Calculated properties

compound  case  theory  remark  Δ‡G at 25 °C (greatest increase from the reactants or any preceding local minimum) [kJ mol⁻¹]  per-bond log10 TST rate (rate in s⁻¹) for 1 M etchant at T = 25 °C
attack by H2O2, with retention of its O–O bond, that ruptures the Ge–O bond of a GeCl(OH)2-OGeH3 cluster representing GeO2 in aqueous medium  explicit solvation by 3 further H2O, 1 mol dm⁻³ etchant, by an associative mechanism  r2SCAN-D4/SMD//B3LYP-D4  this method missed its lab check  43.1  5.2